Compound & Space group & Case & Method & Remark & Result \\
\hline
CeNF & R$\bar{3}$m, no. 166 & lattice fixed to that of ThNF & r2SCAN+D3(BJ) & - & orientationally averaged effective hole mass (harmonic average) 1.551 m0 \\
Cu$_2$CdGeS$_2$Te$_2$ & P1, no. 1 & - & PET-OMat-S (machine-learned potential) & - & bulk modulus 52 GPa \\
In$_5$AlP$_4$Sb$_2$ & Pm, no. 6 & - & r²SCAN & - & volume per atom 27.8 Å^3/atom \\
NiAlCl$_6$ & C2/m, no. 12 & +4.5% (100) biaxial strain, out-of-plane dimension fixed & HSEsol & - & maximum spin magnetic moment on a single atom 1.012 μ_B \\
RbAmO$_2$F$_2$ & R$\bar{3}$m, no. 166 & +1.5% (11$\bar{2}$0) biaxial strain & HSE & - & magnetic moment per atom 0.67 μB/atom \\
Na$_5$CuO$_2$Te & P4/mmm, no. 123 & - & HSE06+BSE & - & E$_B$ of the lowest-lying direct exciton 1.674 eV \\
Zr$_2$Co$_3$NiSi$_4$ & C222, no. 21 & - & SevenNet-l3i5 (machine-learned potential) & without LO-TO splitting & highest Γ-point phonon frequency 468 cm-1 \\
CrMn$_2$Fe & Fm$\bar{3}$m, no. 225 & - & LDA (VWN) & doubtful & magnetic moment per atom 1.13 μB/atom \\
Pb$_4$HgSeTe$_4$ & I4/mmm, no. 139 & - & r²SCAN & doubtful: the gap is so narrow that the bands may be inverted & electron band mass 0.19 m0 \\
Ta2Al3 & C2/m & - & BEEF-vdW & - & DOS near E$_F$ (about ±0.2 eV) 0.441 states/eV per atom \\
La2FeO4 & I4/mmm & - & GGA-PBEsol & - & volume per atom 13.0 Å^3/atom \\
SrZnBiF & P4/nmm, no. 129 & +0.5% (001) biaxial strain & Hartree-Fock & - & volume per atom 25.4 Å^3/atom \\
Mg$_4$LaAl$_3$ & P4/mmm, no. 123 & - & r2SCAN+SOC & - & DOS near E$_F$ (about ±0.2 eV) 0.361 states/eV per atom \\
SrNiSO6 & P312 & +0.5% biaxial strain in the (0001) plane & HSE & - & theoretical electronic band gap 3.01 eV \\
Mg5Zr3 & I4/mmm & - & HSE & - & theoretical electronic band gap 0.00 eV \\
nitrogen & P2$_1$, no. 4 & pressure: 4 GPa & r2SCAN+D3(BJ) & - & volume per atom 14.2 Å^3/atom \\